| Crystal | Space group | Case | Method | Remark | Result |
|---|---|---|---|---|---|
| Hf$_{4}$C$_{3}$N | No. 166 | - | r2SCAN | - | spin polarisation of the current, negative for the minority spin 0.00 %; lowest plasma frequency of any direction 3.59 eV; highest plasma frequency of any direction 5.19 eV; resistivity times mean free path 19.9 10⁻¹⁶ Ω m²; resistivity times mean free path, along the best axis 16.8 10⁻¹⁶ Ω m²; resistivity times mean free path, along the worst axis 32.0 10⁻¹⁶ Ω m² |
| rock-salt SnAs | - | - | derived from the Boltzmann equation for a metal (on r2SCAN's electron-phonon coupling, with PBEsol's spin-orbit correction) | - | product of density and phonon-limited resistivity at 300 K 65.1 μΩ cm g/cm³ |
| Ca$_{2}$BN | No. 14 | - | r2SCAN | - | bulk modulus 46 GPa |
| InS | P63/mmc | - | Boltzmann equation in r2SCAN+rVV10 | - | share of the lattice thermal conductivity that is tunnelling between modes at 300 K by the Boltzmann equation in r2SCAN 0.00 %; ratio of the lattice thermal conductivity in r2SCAN with dispersion forces at 300 K in the best direction to that in the worst 7.1; lattice thermal conductivity in its worst direction at 300 K by the Boltzmann equation in r2SCAN 2.15 W/(m K); mean width of the phonons, as a share of their frequency, in r2SCAN with dispersion forces at 300 K 0.7 %; mean lattice thermal conductivity at 300 K by the Boltzmann equation in r2SCAN 10.93 W/(m K) |
| Sr$_{2}$ZnSi$_{3}$ | No. 69 | - | r2SCAN | - | computed band gap 0.00 eV |
| LaZr$_{4}$S$_{8}$ | No. 166 | - | r2SCAN | - | volume 24.3 Å³ per atom |
| Sr$_{3}$Pd$_{2}$P$_{3}$ | No. 63 | (041) face | r2SCAN | - | work function 3.04 eV |
| CsCuMgS2 | Cmme | - | r2SCAN | - | density 3.63 g/cm³; energy above competing phases 6 meV/atom; cohesive energy 3.66 eV/atom |
| MnP-type ZrTe | No. 62 | - | r2SCAN | - | formation energy -1.00 eV per atom |
| Cu$_{3}$GeSe$_{4}$ | No. 121 | - | r2SCAN | - | bulk modulus 72 GPa |
| MgCdZn$_{2}$S$_{4}$ | No. 121 | - | full matrix elements in PBEsol, on HSE06's bands | - | electron mobility from full matrix elements 320 cm²/(V s) |
| PrCrB$_{4}$ | No. 55 | - | r2SCAN | - | formation energy -0.52 eV per atom |
| Rb$_{4}$Hf$_{3}$S$_{14}$ | No. 15 | - | r2SCAN+rVV10 | - | density 4.02 g/cm³; energy above competing phases -11 meV/atom; cohesive energy 4.46 eV/atom |
| Hf2Pd3Cu | P4mm | - | r2SCAN | - | formation energy -0.70 eV per atom |
| vaterite-type ErBO$_{3}$ | No. 15 | - | r2SCANh | - | density 7.14 g/cm³; energy above competing phases -64 meV/atom |
| LiNiVO$_{4}$ | No. 74 | - | Boltzmann equation in r2SCAN+U | without scattering by spins | ratio of the best direction's lattice thermal conductivity to the worst's at 300 K by the Boltzmann equation in r2SCAN+U 1.45; lattice thermal conductivity in r2SCAN+U at 300 K in the worst direction 7.22 W/(m K); mean lattice thermal conductivity at 300 K by the Boltzmann equation in r2SCAN+U 8.87 W/(m K) |